Simulation summary

hybrid DFT (HSE06) predicts that interstitial carbon near the 4H-SiC(1-100)/SiO2 interface (1.1 Å past interface 1 into the amorphous SiO2, for q = +2 bound to 1 C + 1 O, for q = -2 bound to 1 O) (remark: one site in one model; one charge is only metastable; includes a wider rearrangement of the stack; its rebonding leaves an atom further out short of a bond; this method missed its lab check; includes rebonding) has an optical charge-transition level from charge +2 to +1, relative to the 4H-SiC VBM of 2.98 eV, an ionic relaxation energy in charge state +1 after a vertical transition from charge state +2 of 3.17 eV and a ΔQ between the relaxed geometries of charge states +2 and +1 of 4.9 amu^½ Å.